Simulation summary

According to PBE0-1/3+SOC, Sn_{C} in Si4CGe3 [Pmm2] (on 1 of 4 sublattice sites) has a calculated largest gap near EF of 1.495 eV and a calculated occupied-unoccupied gap of 1.495 eV.